DFT results

collision-limit rate theory on r²SCAN-D4//ωB97X-D3(BJ) run on vapor-phase conversion of TaF₅ and TiCl₄ into TaClF₄ and TiCl₃F by exchange of ligands (remark: not checked against measurements; no saddle was found, and the real rate may be far lower) finished: log10 of an upper limit on the rate constant (cm³ molecule⁻¹ s⁻¹) at 100 °C in the high-pressure limit = -9.9, log10 of an upper limit on the rate constant (cm³ molecule⁻¹ s⁻¹) at 200 °C in the high-pressure limit = -9.8, log10 of an upper limit on the rate constant (cm³ molecule⁻¹ s⁻¹) at 300 °C in the high-pressure limit = -9.7, log10 of an upper limit on the rate constant (cm³ molecule⁻¹ s⁻¹) at 400 °C in the high-pressure limit = -9.6
collision-limit rate theory on PW6B95-D3(BJ)//ωB97X-D3(BJ) run on vapor-phase conversion of SnCl₂ and BH₃ into SnHCl and BH₂Cl by exchange of ligands (remark: not checked against measurements; no saddle was found, and the real rate may be far lower) finished: log10 of an upper limit on the rate constant (cm³ molecule⁻¹ s⁻¹) at 100 °C in the high-pressure limit = -15.7, log10 of an upper limit on the rate constant (cm³ molecule⁻¹ s⁻¹) at 200 °C in the high-pressure limit = -14.2, log10 of an upper limit on the rate constant (cm³ molecule⁻¹ s⁻¹) at 300 °C in the high-pressure limit = -13.2, log10 of an upper limit on the rate constant (cm³ molecule⁻¹ s⁻¹) at 400 °C in the high-pressure limit = -12.5
collision-limit rate theory on ωB97M-V//ωB97X-D3(BJ) run on vapor-phase conversion of Co(CH₂CHCH₂)(CO)₃ and Al(CH₃)₂Cl into CoCl(CO)₃ and Al(CH₂CHCH₂)(CH₃)₂ by exchange of ligands (remark: not checked against measurements; no saddle was found, and the real rate may be far lower; needs a change of spin, so may be far slower) finished: log₁₀ k∞ at 100 °C (upper limit, triplet PES, k∞ in cm³ molec⁻¹ s⁻¹) = -17.8, log₁₀ k∞ at 200 °C (upper limit, triplet PES, k∞ in cm³ molec⁻¹ s⁻¹) = -15.5, log₁₀ k∞ at 300 °C (upper limit, triplet PES, k∞ in cm³ molec⁻¹ s⁻¹) = -14.0, log₁₀ k∞ at 400 °C (upper limit, triplet PES, k∞ in cm³ molec⁻¹ s⁻¹) = -13.0
collision-limit rate theory on ωB97M-V//ωB97X-D3(BJ) run on gas-phase ligand exchange Ni(CH2CHCH2)Cp + Al(CH3)2Cl → NiCpCl + Al(CH2CHCH2)(CH3)2 (remark: not checked against measurements; no saddle was found, and the real rate may be far lower; one step's saddle wasn't found in DFT; needs a change of spin, so may be far slower) finished: log₁₀ k∞ at 100 °C (upper limit, triplet PES, k∞ in cm³ molec⁻¹ s⁻¹) = -20.2, log₁₀ k∞ at 200 °C (upper limit, triplet PES, k∞ in cm³ molec⁻¹ s⁻¹) = -17.7, log₁₀ k∞ at 300 °C (upper limit, triplet PES, k∞ in cm³ molec⁻¹ s⁻¹) = -16.1, log₁₀ k∞ at 400 °C (upper limit, triplet PES, k∞ in cm³ molec⁻¹ s⁻¹) = -14.9
collision theory for hard spheres 5 Å across run on vapor-phase conversion of Ga(CH₃)₃ and BH₃ into GaH(CH₃)₂ and BH₂CH₃ by exchange of ligands (remark: not checked against measurements; no saddle was found, and the real rate may be far lower) finished: log10 of an upper limit on the rate constant (cm³ molecule⁻¹ s⁻¹) at 100 °C in the high-pressure limit = -9.2, log10 of an upper limit on the rate constant (cm³ molecule⁻¹ s⁻¹) at 200 °C in the high-pressure limit = -9.2, log10 of an upper limit on the rate constant (cm³ molecule⁻¹ s⁻¹) at 300 °C in the high-pressure limit = -9.1, log10 of an upper limit on the rate constant (cm³ molecule⁻¹ s⁻¹) at 400 °C in the high-pressure limit = -9.1
collision-limit rate theory on PW6B95-D3(BJ)//ωB97X-D3(BJ) run on vapor-phase conversion of Ni(CH₂CHCH₂)₂ and Al(CH₃)₃ into Ni(CH₂CHCH₂)(CH₃) and Al(CH₂CHCH₂)(CH₃)₂ by exchange of ligands (remark: not checked against measurements; no saddle was found, and the real rate may be far lower; one step's saddle wasn't found in DFT) finished: log10 of an upper limit on the rate constant (cm³ molecule⁻¹ s⁻¹) at 100 °C in the high-pressure limit = -26.8, log10 of an upper limit on the rate constant (cm³ molecule⁻¹ s⁻¹) at 200 °C in the high-pressure limit = -22.7, log10 of an upper limit on the rate constant (cm³ molecule⁻¹ s⁻¹) at 300 °C in the high-pressure limit = -19.9, log10 of an upper limit on the rate constant (cm³ molecule⁻¹ s⁻¹) at 400 °C in the high-pressure limit = -18.0
collision-limit rate theory on PW6B95-D3(BJ)//ωB97X-D3(BJ) run on protonolysis reaction AlF₃(g) + CH₃OH(g) → Al(CH₃O)F₂(g) + HF(g) (remark: the same calculation in ωB97M-V missed its lab check on rates; no saddle was found, and the real rate may be far lower; the pair may be trapped as a complex) finished: log10 of an upper limit on the rate constant (cm³ molecule⁻¹ s⁻¹) at 100 °C in the high-pressure limit = -14.8, log10 of an upper limit on the rate constant (cm³ molecule⁻¹ s⁻¹) at 200 °C in the high-pressure limit = -13.6, log10 of an upper limit on the rate constant (cm³ molecule⁻¹ s⁻¹) at 300 °C in the high-pressure limit = -12.8, log10 of an upper limit on the rate constant (cm³ molecule⁻¹ s⁻¹) at 400 °C in the high-pressure limit = -12.2
collision-limit rate theory on r²SCAN-D4//ωB97X-D3(BJ) run on the gas-phase ligand exchange Ni(CH2CHCH2)2 + BH3 → NiH(CH2CHCH2) + BH2CH2CHCH2 (remark: not checked against measurements; no saddle was found, and the real rate may be far lower) finished: log10 of an upper limit on the rate constant (cm³ molecule⁻¹ s⁻¹) at 100 °C in the high-pressure limit = -25.5, log10 of an upper limit on the rate constant (cm³ molecule⁻¹ s⁻¹) at 200 °C in the high-pressure limit = -21.5, log10 of an upper limit on the rate constant (cm³ molecule⁻¹ s⁻¹) at 300 °C in the high-pressure limit = -18.8, log10 of an upper limit on the rate constant (cm³ molecule⁻¹ s⁻¹) at 400 °C in the high-pressure limit = -17.0
collision-limit rate theory on PBE0-D3(BJ)//ωB97X-D3(BJ) run on vapor-phase conversion of ScCl₃ and Zn(C₂H₅)₂ into Sc(C₂H₅)Cl₂ and Zn(C₂H₅)Cl by exchange of ligands (remark: not checked against measurements; no saddle was found, and the real rate may be far lower) finished: log10 of an upper limit on the rate constant (cm³ molecule⁻¹ s⁻¹) at 100 °C in the high-pressure limit = -13.7, log10 of an upper limit on the rate constant (cm³ molecule⁻¹ s⁻¹) at 200 °C in the high-pressure limit = -12.6, log10 of an upper limit on the rate constant (cm³ molecule⁻¹ s⁻¹) at 300 °C in the high-pressure limit = -12.0, log10 of an upper limit on the rate constant (cm³ molecule⁻¹ s⁻¹) at 400 °C in the high-pressure limit = -11.5
collision theory for hard spheres 5 Å across run on insertion channel of the gas-phase SiCl₂ + MoOF₄ reaction leading to MoO(SiCl₂F)F₃ (remark: not checked against measurements; no saddle was found, and the real rate may be far lower; may be far slower at low pressure) finished: log10 of an upper limit on the rate constant (cm³ molecule⁻¹ s⁻¹) at 100 °C in the high-pressure limit = -9.6, log10 of an upper limit on the rate constant (cm³ molecule⁻¹ s⁻¹) at 200 °C in the high-pressure limit = -9.5, log10 of an upper limit on the rate constant (cm³ molecule⁻¹ s⁻¹) at 300 °C in the high-pressure limit = -9.5, log10 of an upper limit on the rate constant (cm³ molecule⁻¹ s⁻¹) at 400 °C in the high-pressure limit = -9.4
collision theory for hard spheres 5 Å across run on the gas-phase ligand exchange NbF5 + AlH(CH3)2 → NbHF4 + Al(CH3)2F (remark: not checked against measurements; no saddle was found, and the real rate may be far lower) finished: log10 of an upper limit on the rate constant (cm³ molecule⁻¹ s⁻¹) at 100 °C in the high-pressure limit = -9.5, log10 of an upper limit on the rate constant (cm³ molecule⁻¹ s⁻¹) at 200 °C in the high-pressure limit = -9.4, log10 of an upper limit on the rate constant (cm³ molecule⁻¹ s⁻¹) at 300 °C in the high-pressure limit = -9.4, log10 of an upper limit on the rate constant (cm³ molecule⁻¹ s⁻¹) at 400 °C in the high-pressure limit = -9.4
collision theory for hard spheres 5 Å across run on gas-phase reaction HfCpCl3 + Si(O)(OSiH3)2 → Hf(OSi(OSiH3)2(cyclo[CHCHCHCHCH]))Cl3, second reactant: a molecular model of a silanone, which is an Si=O; surface modeled: silica (remark: not checked against measurements; no saddle was found, and the real rate may be far lower) finished: log10 of an upper limit on the rate constant (cm³ molecule⁻¹ s⁻¹) at 100 °C in the high-pressure limit = -9.7, log10 of an upper limit on the rate constant (cm³ molecule⁻¹ s⁻¹) at 200 °C in the high-pressure limit = -9.6, log10 of an upper limit on the rate constant (cm³ molecule⁻¹ s⁻¹) at 300 °C in the high-pressure limit = -9.6, log10 of an upper limit on the rate constant (cm³ molecule⁻¹ s⁻¹) at 400 °C in the high-pressure limit = -9.5
collision-limit rate theory on ωB97M-V//ωB97X-D3(BJ) run on the gas-phase ligand exchange InCp + AlH3 → InH + AlH2Cp (remark: not checked against measurements; no saddle was found, and the real rate may be far lower; one step's saddle wasn't found in DFT) finished: log10 of an upper limit on the rate constant (cm³ molecule⁻¹ s⁻¹) at 100 °C in the high-pressure limit = -19.4, log10 of an upper limit on the rate constant (cm³ molecule⁻¹ s⁻¹) at 200 °C in the high-pressure limit = -17.2, log10 of an upper limit on the rate constant (cm³ molecule⁻¹ s⁻¹) at 300 °C in the high-pressure limit = -15.7, log10 of an upper limit on the rate constant (cm³ molecule⁻¹ s⁻¹) at 400 °C in the high-pressure limit = -14.6
collision-limit rate theory on PW6B95-D3(BJ)//ωB97X-D3(BJ) run on gas-phase oxidative-addition pathway from Co(CH₂CHCH₂)(CO)₂ + SiH₂Cl₂ to CoH(CH₂CHCH₂)(SiHCl₂)(CO)₂ (remark: the same calculation in ωB97M-V missed its lab check on rates; no saddle was found, and the real rate may be far lower; a species has a lower, rearranged form; may be far slower at low pressure; the bond is only partly broken in the product) finished: log10 of an upper limit on the rate constant (cm³ molecule⁻¹ s⁻¹) at 100 °C in the high-pressure limit = -10.5, log10 of an upper limit on the rate constant (cm³ molecule⁻¹ s⁻¹) at 200 °C in the high-pressure limit = -11.5, log10 of an upper limit on the rate constant (cm³ molecule⁻¹ s⁻¹) at 300 °C in the high-pressure limit = -12.1, log10 of an upper limit on the rate constant (cm³ molecule⁻¹ s⁻¹) at 400 °C in the high-pressure limit = -12.5
collision-limit rate theory on PBE0-D3(BJ)//ωB97X-D3(BJ) run on gas-phase ligand exchange AlH(CH3)2 + AlH(CH3)2 → AlH2(CH3) + Al(CH3)3 (remark: not checked against measurements; no saddle was found, and the real rate may be far lower; the pair may be trapped as a complex) finished: log10 of an upper limit on the rate constant (cm³ molecule⁻¹ s⁻¹) at 100 °C in the high-pressure limit = -10.2, log10 of an upper limit on the rate constant (cm³ molecule⁻¹ s⁻¹) at 200 °C in the high-pressure limit = -10.1, log10 of an upper limit on the rate constant (cm³ molecule⁻¹ s⁻¹) at 300 °C in the high-pressure limit = -10.1, log10 of an upper limit on the rate constant (cm³ molecule⁻¹ s⁻¹) at 400 °C in the high-pressure limit = -10.1
collision-limit rate theory on PW6B95-D3(BJ)//ωB97X-D3(BJ) run on vapor-phase conversion of ScCl₃ and Si₂H₆ into ScHCl₂ and SiH₃SiH₂Cl by exchange of ligands (remark: not checked against measurements; no saddle was found, and the real rate may be far lower) finished: log10 of an upper limit on the rate constant (cm³ molecule⁻¹ s⁻¹) at 100 °C in the high-pressure limit = -27.2, log10 of an upper limit on the rate constant (cm³ molecule⁻¹ s⁻¹) at 200 °C in the high-pressure limit = -23.1, log10 of an upper limit on the rate constant (cm³ molecule⁻¹ s⁻¹) at 300 °C in the high-pressure limit = -20.4, log10 of an upper limit on the rate constant (cm³ molecule⁻¹ s⁻¹) at 400 °C in the high-pressure limit = -18.5
collision-limit rate theory on r²SCAN-D4//ωB97X-D3(BJ) run on vapor-phase conversion of TiBr₄ and AlH₃ into TiHBr₃ and AlH₂Br by exchange of ligands (remark: not checked against measurements; no saddle was found, and the real rate may be far lower) finished: log10 of an upper limit on the rate constant (cm³ molecule⁻¹ s⁻¹) at 100 °C in the high-pressure limit = -11.0, log10 of an upper limit on the rate constant (cm³ molecule⁻¹ s⁻¹) at 200 °C in the high-pressure limit = -10.3, log10 of an upper limit on the rate constant (cm³ molecule⁻¹ s⁻¹) at 300 °C in the high-pressure limit = -9.8, log10 of an upper limit on the rate constant (cm³ molecule⁻¹ s⁻¹) at 400 °C in the high-pressure limit = -9.6
collision theory for hard spheres 5 Å across run on the gas-phase abstraction Pt(MeCp)(CH3)3 + Cl → Pt(cyclo[C(CH2)CHCHCHCH])(CH3)3 + HCl (remark: not checked against measurements; no saddle was found, and the real rate may be far lower) finished: log10 of an upper limit on the rate constant (cm³ molecule⁻¹ s⁻¹) at 100 °C in the high-pressure limit = -9.4, log10 of an upper limit on the rate constant (cm³ molecule⁻¹ s⁻¹) at 200 °C in the high-pressure limit = -9.4, log10 of an upper limit on the rate constant (cm³ molecule⁻¹ s⁻¹) at 300 °C in the high-pressure limit = -9.3, log10 of an upper limit on the rate constant (cm³ molecule⁻¹ s⁻¹) at 400 °C in the high-pressure limit = -9.3
collision-limit rate theory on r²SCAN-D4//ωB97X-D3(BJ) run on vapor-phase conversion of TaF₅ and BH₃ into TaHF₄ and BH₂F by exchange of ligands (remark: not checked against measurements; no saddle was found, and the real rate may be far lower) finished: log10 of an upper limit on the rate constant (cm³ molecule⁻¹ s⁻¹) at 100 °C in the high-pressure limit = -12.2, log10 of an upper limit on the rate constant (cm³ molecule⁻¹ s⁻¹) at 200 °C in the high-pressure limit = -11.3, log10 of an upper limit on the rate constant (cm³ molecule⁻¹ s⁻¹) at 300 °C in the high-pressure limit = -10.7, log10 of an upper limit on the rate constant (cm³ molecule⁻¹ s⁻¹) at 400 °C in the high-pressure limit = -10.3
collision-limit rate theory on PW6B95-D3(BJ)//ωB97X-D3(BJ) run on the gas-phase ligand exchange MoI4 + AlCl3 → MoClI3 + AlCl2I (remark: not checked against measurements; no saddle was found, and the real rate may be far lower) finished: log10 of an upper limit on the rate constant (cm³ molecule⁻¹ s⁻¹) at 100 °C in the high-pressure limit = -11.5, log10 of an upper limit on the rate constant (cm³ molecule⁻¹ s⁻¹) at 200 °C in the high-pressure limit = -10.8, log10 of an upper limit on the rate constant (cm³ molecule⁻¹ s⁻¹) at 300 °C in the high-pressure limit = -10.4, log10 of an upper limit on the rate constant (cm³ molecule⁻¹ s⁻¹) at 400 °C in the high-pressure limit = -10.1
collision-limit rate theory on CCSD(T)//ωB97X-D3(BJ) run on ScCl₃ + SiH₂Cl₂ → Sc(SiHCl₂)Cl₂ + HCl (silylation, gas phase) (remark: not checked against measurements; no saddle was found, and the real rate may be far lower; a second search found a slower path, over a saddle) finished: log10 of an upper limit on the rate constant (cm³ molecule⁻¹ s⁻¹) at 100 °C in the high-pressure limit = -31.0, log10 of an upper limit on the rate constant (cm³ molecule⁻¹ s⁻¹) at 200 °C in the high-pressure limit = -26.5, log10 of an upper limit on the rate constant (cm³ molecule⁻¹ s⁻¹) at 300 °C in the high-pressure limit = -23.5, log10 of an upper limit on the rate constant (cm³ molecule⁻¹ s⁻¹) at 400 °C in the high-pressure limit = -21.4
collision theory for hard spheres 5 Å across run on the gas-phase oxidative addition Rh(C2H4)Cp + HCl → RhH(C2H4)CpCl (remark: not checked against measurements; no saddle was found, and the real rate may be far lower; may be far slower at low pressure) finished: log10 of an upper limit on the rate constant (cm³ molecule⁻¹ s⁻¹) at 100 °C in the high-pressure limit = -9.4, log10 of an upper limit on the rate constant (cm³ molecule⁻¹ s⁻¹) at 200 °C in the high-pressure limit = -9.3, log10 of an upper limit on the rate constant (cm³ molecule⁻¹ s⁻¹) at 300 °C in the high-pressure limit = -9.3, log10 of an upper limit on the rate constant (cm³ molecule⁻¹ s⁻¹) at 400 °C in the high-pressure limit = -9.3
collision theory for hard spheres 5 Å across run on the gas-phase abstraction MoHCp(CO)3 + H → MoCp(CO)3 + H2 (remark: not checked against measurements; no saddle was found, and the real rate may be far lower) finished: log10 of an upper limit on the rate constant (cm³ molecule⁻¹ s⁻¹) at 100 °C in the high-pressure limit = -8.7, log10 of an upper limit on the rate constant (cm³ molecule⁻¹ s⁻¹) at 200 °C in the high-pressure limit = -8.6, log10 of an upper limit on the rate constant (cm³ molecule⁻¹ s⁻¹) at 300 °C in the high-pressure limit = -8.6, log10 of an upper limit on the rate constant (cm³ molecule⁻¹ s⁻¹) at 400 °C in the high-pressure limit = -8.5
collision-limit rate theory on CCSD(T)//ωB97X-D3(BJ) run on vapor-phase conversion of Al(CH₃)₂Cl and AlH₃ into AlH(CH₃)Cl and AlH₂(CH₃) by exchange of ligands (remark: not checked against measurements; no saddle was found, and the real rate may be far lower; the pair may be trapped as a complex) finished: log10 of an upper limit on the rate constant (cm³ molecule⁻¹ s⁻¹) at 100 °C in the high-pressure limit = -9.5, log10 of an upper limit on the rate constant (cm³ molecule⁻¹ s⁻¹) at 200 °C in the high-pressure limit = -9.4, log10 of an upper limit on the rate constant (cm³ molecule⁻¹ s⁻¹) at 300 °C in the high-pressure limit = -9.3, log10 of an upper limit on the rate constant (cm³ molecule⁻¹ s⁻¹) at 400 °C in the high-pressure limit = -9.3
collision theory for hard spheres 5 Å across run on insertion channel of the gas-phase SiH₂ + TiBr₄ reaction leading to Ti(SiH₂Br)Br₃ (remark: not checked against measurements; no saddle was found, and the real rate may be far lower; may be far slower at low pressure) finished: log10 of an upper limit on the rate constant (cm³ molecule⁻¹ s⁻¹) at 100 °C in the high-pressure limit = -9.4, log10 of an upper limit on the rate constant (cm³ molecule⁻¹ s⁻¹) at 200 °C in the high-pressure limit = -9.3, log10 of an upper limit on the rate constant (cm³ molecule⁻¹ s⁻¹) at 300 °C in the high-pressure limit = -9.3, log10 of an upper limit on the rate constant (cm³ molecule⁻¹ s⁻¹) at 400 °C in the high-pressure limit = -9.3
collision theory for hard spheres 5 Å across run on the gas-phase abstraction WCl5 + H → WCl4 + HCl (remark: not checked against measurements; no saddle was found, and the real rate may be far lower; a second search found a slower path, over a saddle) finished: log10 of an upper limit on the rate constant (cm³ molecule⁻¹ s⁻¹) at 100 °C in the high-pressure limit = -8.7, log10 of an upper limit on the rate constant (cm³ molecule⁻¹ s⁻¹) at 200 °C in the high-pressure limit = -8.6, log10 of an upper limit on the rate constant (cm³ molecule⁻¹ s⁻¹) at 300 °C in the high-pressure limit = -8.6, log10 of an upper limit on the rate constant (cm³ molecule⁻¹ s⁻¹) at 400 °C in the high-pressure limit = -8.5
collision-limit rate theory on CCSD(T)//ωB97X-D3(BJ) run on the gas-phase ligand exchange Al(CH3CH(CH3)O)(CH3)2 + Zn(C2H5)2 → Al(C2H5)(CH3)2 + Zn(CH3CH(CH3)O)(C2H5) (remark: not checked against measurements; no saddle was found, and the real rate may be far lower) finished: log10 of an upper limit on the rate constant (cm³ molecule⁻¹ s⁻¹) at 100 °C in the high-pressure limit = -20.5, log10 of an upper limit on the rate constant (cm³ molecule⁻¹ s⁻¹) at 200 °C in the high-pressure limit = -18.1, log10 of an upper limit on the rate constant (cm³ molecule⁻¹ s⁻¹) at 300 °C in the high-pressure limit = -16.6, log10 of an upper limit on the rate constant (cm³ molecule⁻¹ s⁻¹) at 400 °C in the high-pressure limit = -15.4
collision-limit rate theory on CCSD(T)//ωB97X-D3(BJ) run on the gas-phase protolysis Al(CH3)2Cl + (CH3)2NNH2 → Al(CH3N(CH3)NH)(CH3)2 + HCl (remark: the same calculation in ωB97M-V missed its lab check on rates; no saddle was found, and the real rate may be far lower; the pair may be trapped as a complex) finished: log10 of an upper limit on the rate constant (cm³ molecule⁻¹ s⁻¹) at 100 °C in the high-pressure limit = -19.5, log10 of an upper limit on the rate constant (cm³ molecule⁻¹ s⁻¹) at 200 °C in the high-pressure limit = -17.7, log10 of an upper limit on the rate constant (cm³ molecule⁻¹ s⁻¹) at 300 °C in the high-pressure limit = -16.4, log10 of an upper limit on the rate constant (cm³ molecule⁻¹ s⁻¹) at 400 °C in the high-pressure limit = -15.6
collision theory for hard spheres 5 Å across run on the gas-phase ligand exchange AlCl3 + AlH3 → AlHCl2 + AlH2Cl (remark: not checked against measurements; no saddle was found, and the real rate may be far lower; the pair may be trapped as a complex) finished: log10 of an upper limit on the rate constant (cm³ molecule⁻¹ s⁻¹) at 100 °C in the high-pressure limit = -9.4, log10 of an upper limit on the rate constant (cm³ molecule⁻¹ s⁻¹) at 200 °C in the high-pressure limit = -9.3, log10 of an upper limit on the rate constant (cm³ molecule⁻¹ s⁻¹) at 300 °C in the high-pressure limit = -9.3, log10 of an upper limit on the rate constant (cm³ molecule⁻¹ s⁻¹) at 400 °C in the high-pressure limit = -9.2
collision theory for hard spheres 5 Å across run on the gas-phase ligand exchange NbBr5 + Zn(C2H5)2 → Nb(C2H5)Br4 + Zn(C2H5)Br (remark: not checked against measurements; no saddle was found, and the real rate may be far lower) finished: log10 of an upper limit on the rate constant (cm³ molecule⁻¹ s⁻¹) at 100 °C in the high-pressure limit = -9.7, log10 of an upper limit on the rate constant (cm³ molecule⁻¹ s⁻¹) at 200 °C in the high-pressure limit = -9.6, log10 of an upper limit on the rate constant (cm³ molecule⁻¹ s⁻¹) at 300 °C in the high-pressure limit = -9.6, log10 of an upper limit on the rate constant (cm³ molecule⁻¹ s⁻¹) at 400 °C in the high-pressure limit = -9.5
collision theory for hard spheres 5 Å across run on gas-phase ligand exchange Al(CH3CH(CH3)O)(CH3)2 + BH3 → AlH(CH3CH(CH3)O)(CH3) + BH2CH3 (remark: not checked against measurements; no saddle was found, and the real rate may be far lower; the pair may be trapped as a complex) finished: log10 of an upper limit on the rate constant (cm³ molecule⁻¹ s⁻¹) at 100 °C in the high-pressure limit = -9.2, log10 of an upper limit on the rate constant (cm³ molecule⁻¹ s⁻¹) at 200 °C in the high-pressure limit = -9.2, log10 of an upper limit on the rate constant (cm³ molecule⁻¹ s⁻¹) at 300 °C in the high-pressure limit = -9.1, log10 of an upper limit on the rate constant (cm³ molecule⁻¹ s⁻¹) at 400 °C in the high-pressure limit = -9.1
collision-limit rate theory on ωB97M-V//ωB97X-D3(BJ) run on ScBr₃ + SiH₄ → Sc(SiH₃)Br₂ + HBr (silylation, gas phase) (remark: not checked against measurements; no saddle was found, and the real rate may be far lower) finished: log10 of an upper limit on the rate constant (cm³ molecule⁻¹ s⁻¹) at 100 °C in the high-pressure limit = -39.0, log10 of an upper limit on the rate constant (cm³ molecule⁻¹ s⁻¹) at 200 °C in the high-pressure limit = -32.4, log10 of an upper limit on the rate constant (cm³ molecule⁻¹ s⁻¹) at 300 °C in the high-pressure limit = -28.1, log10 of an upper limit on the rate constant (cm³ molecule⁻¹ s⁻¹) at 400 °C in the high-pressure limit = -25.1